First-principles data

monoclinic Ga2O3, vacancy–hafnium defect pair (V_{Ga}–Hf_{Ga}), charge -1, spin 1/2, on the Ga site with 4 O at a mean 1.84 Å and the Ga site with 4 O at a mean 1.84 Å, about Cs symmetry, nucleus: Ga with 6 O at 1.93 to 2.11 Å, 1.99 Å from the atom with the most spin, mean of 2 alike | DD-PBE0 on HSE06 geometries (remark: this charge is never the stable one; the isotropic part lacks core polarization) | Fermi contact term for ⁶⁹Ga -83.1 MHz | Ga-69 dipolar hyperfine constant A_dip (A∥ = A_iso + 2A_dip) -0.78 MHz
Re atom dissolved interstitially in amorphous Ta50N32O18, relaxed from the largest voids, site-averaged | RPBE on r2SCAN geometries (remark: not checked against measurements; a learned potential made the glass; the glass settled further at some sites) | E_sol vs. bulk Re 1.88 eV
amorphous Al2O3 surface at a coverage of 7.2 OH per nm², C atom (in C2H6In; bonded to 3 H and In; C-In 2.15 Å) of the adsorbed product of the step O-H* + InMe3 → O-InMe2* + CH4, at a coverage of 0.90/nm² | HSE06 ΔSCF on r2SCAN+rVV10 geometries (remark: not checked against measurements; one small patch, and a learned potential made the glass; the surface is metastable, as it has a lower form; the product may have lower forms) | C 1s core-level shift relative to C bonded to 3 H and In in gas-phase InMe3 0.18 eV
the second intermediate in the aqueous cleavage of the Si-N bond of Si(OPO(OH)2)(OH)2-NHSiH3 (a cluster model of nitride in phosphoric acid) by two HF, 3 further explicit waters, etchant at 1 mol/L, its parts already together, associative path; at this point: adduct | B3LYP-D4/C-PCM | length of the Si–N bond to the leaving group 1.953 Å | new-bond length d(Si–F) 1.711 Å | new bond–leaving group bond angle 178 degrees
pristine tantalum (110) substrate, surface Ta atom (bonded to H and 10 Ta, and to As of the adsorbate; 0.1 Å above the adsorbate-free surface's top heavy atom; one of 2 alike) beside reacted AsH3 (split into As (on Ta) and 3 × H (on Ta)), at a coverage of 0.81/nm² | r2SCAN on r2SCAN+rVV10 geometries (remark: other products may be lower) | ground-state q_Bader(Ta) 0.43 e | Bader atomic charge q(Ta) in the core-hole final state, hole charge counted -0.31 e | peak-to-peak variation of the initial-state tantalum 4f7/2 shift among like atoms 0.30 eV
bare TiN(100), ordered monolayer of the phosphonic acid C6H2F5O3P (R-PO(OH)2 → RPO3H* + ½ H2, R = pentafluorophenyl), 2.8 molecules per nm², 1 per cell | BEEF-vdW on rev-vdW-DF2 geometries (remark: not checked against measurements) | average reaction energy per adsorbate (uncoated surface and gas as reference, negative = favourable) -2.92 eV | WF of the uncoated surface 3.15 eV
single Mn atom adsorbed at an A-type, square-microfaceted step of Al(111) | transition-state theory on RPBE with r2SCAN+rVV10's prefactor (remark: the same calculation in r2SCAN+rVV10 missed its lab check on barriers; the adatom is metastable, as it's lower once it enters or rearranges the surface) | rate constant k(25 °C) per path for descent of the step by hopping 76000 s⁻¹ | rate constant k(100 °C) per path for descent of the step by hopping 2.5e+06 s⁻¹ | rate constant k(250 °C) per path for descent of the step by hopping 1.3e+08 s⁻¹ | rate constant k(400 °C) per path for descent of the step by hopping 1.2e+09 s⁻¹
β-Si3N4(0001) with 6.0 OH and 6.0 NH per nm², N atom (in C16H40N4Ta, which has no bond to the surface; bonded to C and Ta) of reacted Ta(NtBu)(NEt2)3 (turned into C16H40N4Ta (with H from the slab, with no bond to the surface)), coverage 0.67 per nm² | PBEsol ΔSCF on r2SCAN+rVV10 geometries (remark: its lab check passed, but had no case like this; the surface is metastable, as it has a lower form; other products may be lower) | EB(N 1s) (adsorbate-free surface E_vac = 0, calibrated to one experimental line) 403.01 eV | binding energy offset of the nitrogen 1s photoemission peak from the substrate's own peak 0.09 eV
extra O atom at an interstitial site near the amorphous HfO2/amorphous InGaZnO4 interface, 0.7 Å into the amorphous InGaZnO4 layer from interface #2, charge-+1 geometry bonded to 1 Hf + 1 In + 1 O, charge--2 geometry bonded to 2 Hf + 1 In | HISS (remark: one site in one model; the defect moves or rebonds away from this site; the same calculation in HSE06 missed its lab check) | effective correlation energy U_eff at charge state -1 -1.02 eV
Sb-doped MgZnO2 (Pmc2₁) with 3.12% of the Mg sites replaced by Sb (6.6×10²⁰ cm⁻³), ordered alloy, neutral dopants in a periodic supercell, undoped r2SCAN lattice parameters, without SOC | DFT-r2SCAN (remark: the same calculation in HSE06 missed its lab check) | theoretical energy gap change due to doping, between the band edges of host character 0.148 eV
wurtzite AlN with substitutional Hf (2.08% of cations) and substitutional C (2.08% of anions), zero stress, single Al47HfCN47 SQS, homogeneous polarization switching via the nonpolar h-BN-like phase | HSE06 on r2SCAN+rVV10 geometries (remark: not checked against measurements) | polarization reversal barrier 213.6 meV per formula unit
O2(ads) on clean Ni(100), non-dissociative adsorption, θ = 1.04 nm⁻² | vdW-DF2 (remark: the same calculation in r2SCAN+rVV10 missed its lab check; at best metastable, as a reacted form is lower in r2SCAN+rVV10) | adsorption energy (negative if bound) -0.92 eV
loss of one O atom from adsorbed CHC(O)CCHO to the Ir(100) surface, leaving CHCC(CH)O* and O* | harmonic transition-state theory on r2SCAN+rVV10//rev-vdW-DF2 (remark: the same calculation in rev-vdW-DF2 missed its lab check on barriers; the barrier may be too low, as DFT didn't follow the whole path) | log10 of the forward rate coefficient in s⁻¹ at 200 °C 1.3 | log10 of the forward rate coefficient in s⁻¹ at 300 °C 3.4 | log10 of the forward rate coefficient in s⁻¹ at 400 °C 4.9 | 300 °C reverse rate constant per site at unit coverages, log10(k/s⁻¹) 4.5
amorphous form of In2O3, O atom (bonded to 4 In; 2.73 Å from the defect) at an O vacancy holding two H (charge 0; as two H on metals; the missing O was bonded to 4 In; nearest metals In at 2.0 Å, In at 2.2 Å, In at 2.3 Å, In at 2.4 Å and In at 3.3 Å) | LAK on r2SCAN geometries (remark: such values missed their lab check; a learned potential made the glass) | ¹⁷O quadrupolar coupling constant C_Q 1.30 MHz
amorphous indium gallium zinc oxide with an atomic ratio of In:Ga:Zn = 1:2:1, Ga atom (bonded to 4 O; 3.66 Å from the defect) at an O vacancy (charge 0; the missing O was bonded to 2 Ga and 1 Zn; nearest metals Ga at 1.6 Å, Ga at 1.9 Å, Zn at 2.6 Å, Ga at 3.0 Å and Ga at 3.1 Å) | DFT-r2SCAN (remark: such values missed their lab check; a learned potential made the glass) | ⁷¹Ga quadrupolar coupling constant C_Q -19.2 MHz | electric field gradient asymmetry parameter 0.88
HfO2-on-SiO2 dielectric stack on the (110) surface of silicon, O atom (bonded to 3 Hf at 2.02 to 2.29 Å; 2.5 Å from the defect's centre; 4.5 Å into the amorphous HfO2 from the SiO2/HfO2 interface nearest the channel's lower face) at an O vacancy (charge 0; 4.8 Å into the amorphous HfO2 from the SiO2/HfO2 interface nearest the channel's upper face) in a stack | HSE06 ΔSCF (remark: atoms' shifts narrowly missed their lab check; one small model of the interface) | XPS binding-energy shift of O 1s from the same atom's defect-free value 0.14 eV
tetragonal HfSiO4 (I41/amd, No. 141), vacancy–titanium defect pair (V_{O}–Ti_{Hf}), charge +1, spin 1/2, about Cs symmetry, nucleus: Ti with 7 O at 2.02 to 2.50 Å, part of the defect and with the most spin | DD-PBE0 on HSE06 geometries (remark: transition-metal guests' couplings missed their lab check; the orbital term is left out, and may be large) | ⁴⁷Ti anisotropic hyperfine coupling b (A∥ = a + 2b) 16.9 MHz
1st intermediate of Si-Ge cleavage by aq. HF2⁻ (SiF3-Ge(SiH3)3, cluster model for SiGe), 3 further explicit waters, etchant at 1 mol/L, associative path; at this point: adduct | B3LYP-D4/C-PCM | length of the Si–Ge bond to the leaving group 2.393 Å
polar Pca2₁ phase of ZrO2 with 3.12 cat.% Ge and 3.12 cat.% Sn, fully relaxed Zr30GeSnO64 supercell, one special quasi-random structure | DFT-r2SCAN (remark: not checked against measurements) | mean optical dielectric constant 4.98
hydroxylated monoclinic HfO2(-111) surface (2.3 terminal OH/nm², 2.3 bridging OH/nm²), surface Hf atom (bonded to 7 O; 1.5 Å below the adsorbate-free surface's top heavy atom) beside intact adsorbed Ti(OMe)4, at a coverage of 0.76/nm² | r2SCAN ΔSCF on r2SCAN+rVV10 geometries (remark: its lab check passed, but had no case like this; its calibration, in a metal, may not carry over; a bond of the surface opens; less sure for a transition metal in a compound) | EB(Hf 4f7/2) (adsorbate-free surface E_vac = 0, calibrated to one experimental line) 21.19 eV
adsorbate-free AlN(10-10), ordered monolayer of the phosphonic acid C12H11O3P (R-PO(OH)2 → RPO3H* + H*, R = biphenyl-4-yl, H* on a surface anion), 4.32 molecules/nm², 2 per cell | optB88-vdW on rev-vdW-DF2 geometries (remark: this kind of calculation missed its lab check; such changes were mostly too negative; protons moved, so the layer isn't quite the equation's product; the molecules pull a cation off the surface, and may etch it) | ΔΦ (vacuum level shift, no band bending) -1.46 eV
TiN(111)/a-HfO2/TiN(111) MIM structure with 5.2 added oxygen atoms per nm², Hf atom (bonded to 6 O at 2.03 to 2.22 Å; 5.2 Å into the amorphous HfO2 from the electrode's outer plane) in a stack | DFT-r2SCAN (remark: one small model of the interface; the stack has a lower, rebuilt form) | q_Bader(Hf) in the ground state 2.39 e
decomposition of SiH2Cl* to SiH2* and Cl* on the Sc/Si-terminated (010) surface of ScSi indexed with c < a < b | RPBE//rev-vdW-DF2 (remark: not checked against measurements) | ΔrE for separately adsorbed species -1.15 eV
single platinum adatom on a bare TiC(100) surface | transition-state theory on rev-vdW-DF2 with r2SCAN+rVV10's prefactor (remark: the same calculation in r2SCAN+rVV10 missed its lab check on barriers) | single-path hopping rate in the most favourable direction at 25 °C 84000 s⁻¹ | single-path hopping rate in the most favourable direction at 100 °C 1.9e+06 s⁻¹ | single-path hopping rate in the most favourable direction at 250 °C 6.5e+07 s⁻¹ | single-path hopping rate in the most favourable direction at 400 °C 4.6e+08 s⁻¹
parallel bilayer of CdI2-type ZnCl2 on PtS2 sliding from AbC AbC to AbC BcA stacking, stacking sequence read from the bottom up, capital letters denote anions, lattice-matched by strain | r2SCAN+rVV10 (remark: not checked against measurements; rough, as the fitted sliding curve is poor; the shear stress is rough) | peak interlayer shear stress (out of AbC BcA stacking) 311 MPa
*CH2C(CH2)NH → *CH2C(CH2)N + *H on NiAl(100) (Al-terminated) | RPBE//rev-vdW-DF2 (remark: not checked against measurements) | ΔrE for separately adsorbed species -0.63 eV
gas-phase ligand-exchange reaction Al(CH3)2Cl + SiH(CH3)3 → AlH(CH3)Cl + Si(CH3)4 | r2SCAN-D4//ωB97X-D3(BJ) (remark: not checked against measurements) | H(products) − H(reactants) at 298 K 3.6 kJ/mol
orthorhombic Si2CN4 (Aea2, No. 41), chromium on the carbon site | DFT-HSE06 (remark: a charge may not be stable; the carriers may be the host's own; a further charge may be stable; this method missed its lab check) | lowest value of q among the stable charge states -4 e
reaction Ni(CH2CHCH2)(Cp)* → Ni(cyclo[CCHCHCHCH])(CH2CHCH2)* + H* on Ni/Si-terminated NiSi(111) precovered with 2.6 Si per nm², lateral cell area: 1.16 nm² | r2SCAN+rVV10//rev-vdW-DF2 (remark: the same calculation in rev-vdW-DF2 missed its lab check on clean surfaces' barriers) | reaction barrier measured from the adsorbed reactant 1.40 eV | Ea,app (from the gas-phase reactant) -0.60 eV
first intermediate in the aqueous cleavage of the Si-Si bond of Si(SiH3)(SnH3)(OH)-SiH3 (a cluster model of SiGeSn) by HF2⁻, 3 further explicit waters, etchant at 1 mol/L, associative path; at this point: adduct | B3LYP-D4/C-PCM | Si(central)–Si(leaving) bond length 2.340 Å | new-bond length d(Si–F) 1.713 Å | new bond–leaving group bond angle 101 degrees
bare InP(110), W atom (in F5W; bonded to 5 F, and to P of the surface) of the adsorbed product of the step WF6 → WF5* + F*, coverage 0.68 per nm² | r2SCAN ΔSCF on r2SCAN+rVV10 geometries (remark: its lab check passed, but had no case like this; its calibration, in a metal, may not carry over; the product may have lower forms; less sure, as electrons probably drifted into a level that the hole pulls down; less sure for a transition metal in a compound) | EB(W 4f7/2) (adsorbate-free surface E_vac = 0, calibrated to one experimental line) 40.30 eV
the reaction SiH3CH3* → CH3* + SiH3* on Si-terminated NiSi2(111) precovered with 5.2 CH3 per nm², 1.15 nm² cell | optB88-vdW//rev-vdW-DF2 (remark: the same calculation in rev-vdW-DF2 missed its lab check on clean surfaces' barriers) | reaction barrier measured from the adsorbed reactant 1.91 eV | reverse reaction barrier with respect to separately adsorbed products 2.25 eV | Ea,app (from the gas-phase reactant) 1.53 eV